Computed values

Q: What does r2SCAN shifted to the HSE06 gap give for CsNa2TaO4 (I-42m)?
A: The refractive index at long wavelengths is 1.70, the electronic permittivity is 2.90, the refractive index at 589 nm is 1.73, the birefringence at long wavelengths is 0.011, the birefringence at 589 nm is 0.012 and the Abbe number is 45.

Task: estimate the r2SCAN shifted to the HSE06 gap result for KScH2As2O8 (C2/c).
Answer: refractive index at long wavelengths 1.64, electronic permittivity 2.68, refractive index at 589 nm 1.65, birefringence at long wavelengths 0.055, birefringence at 589 nm 0.057 and Abbe number 52

Q: What does r2SCAN shifted to the HSE06 gap give for Ca3Cd2O5 (C2/m)?
A: The refractive index at long wavelengths is 1.98, the electronic permittivity is 3.94, the refractive index at 589 nm is 2.04, the birefringence at long wavelengths is 0.011, the birefringence at 589 nm is 0.013 and the Abbe number is 25.

Q: What does r2SCAN shifted to the HSE06 gap give for CaZnAs (C2/m)?
A: The refractive index at long wavelengths is 3.74, the electronic permittivity is 14.0, the refractive index at 589 nm is 4.48, the birefringence at long wavelengths is 0.405, the birefringence at 589 nm is 0.357 and the onset of direct absorption at 1 per μm is 1.11 eV.

Q: What does r2SCAN shifted to the HSE06 gap give for stannite-type Cu2MnSnS4?
A: The refractive index at long wavelengths is 2.77, the electronic permittivity is 7.69, the refractive index at 589 nm is 2.96, the birefringence at long wavelengths is 0.108, the birefringence at 589 nm is 0.210 and the onset of direct absorption at 1 per μm is 1.38 eV.

Q: What does r2SCAN+rVV10 shifted to the HSE06 gap give for Rb2TeBr2Cl4 (I4/m)?
A: The refractive index at long wavelengths is 2.06, the electronic permittivity is 4.23, the refractive index at 589 nm is 2.19, the birefringence at long wavelengths is 0.157, the birefringence at 589 nm is 0.241 and the Abbe number is 8.9.

Task: estimate the r2SCAN+U shifted to the HSE06 gap result for NiSe2O5 (Pbcn).
Answer: refractive index at long wavelengths 2.01, electronic permittivity 4.03, refractive index at 589 nm 2.06, birefringence at long wavelengths 0.092, birefringence at 589 nm 0.097 and Abbe number 27

Task: estimate the r2SCAN+rVV10 shifted to the HSE06 gap result for Ho2Se3 (Fddd).
Answer: refractive index at long wavelengths 2.56, electronic permittivity 6.56, refractive index at 589 nm 2.81, birefringence at long wavelengths 0.010, birefringence at 589 nm 0.007 and onset of direct absorption at 1 per μm 2.74 eV

Q: What does r2SCAN+U shifted to the HSE06 gap give for CsNiFeF6 (Imma)?
A: The refractive index at long wavelengths is 1.54, the electronic permittivity is 2.38, the refractive index at 589 nm is 1.56, the birefringence at long wavelengths is 0.029, the birefringence at 589 nm is 0.034 and the Abbe number is 38.

Q: What does r2SCAN shifted to the HSE06 gap with spin–orbit coupling give for NaPaN2 (R-3m)?
A: The refractive index at long wavelengths is 2.39, the electronic permittivity is 5.73, the refractive index at 589 nm is 2.51, the birefringence at long wavelengths is 0.396, the birefringence at 589 nm is 0.451 and the Abbe number is 16.

Task: estimate the r2SCAN shifted to the HSE06 gap with spin–orbit coupling result for LiCa2BiSe4 (P2/m).
Answer: refractive index at long wavelengths 2.85, electronic permittivity 8.12, refractive index at 589 nm 3.50, birefringence at long wavelengths 0.145, birefringence at 589 nm 0.341 and onset of direct absorption at 1 per μm 1.79 eV

Q: What does r2SCAN shifted to the HSE06 gap give for Li2BaU2S7 (I4/mmm)?
A: The refractive index at long wavelengths is 2.66, the electronic permittivity is 7.05, the refractive index at 589 nm is 3.32, the birefringence at long wavelengths is 0.057, the birefringence at 589 nm is 0.225 and the onset of direct absorption at 1 per μm is 2.15 eV.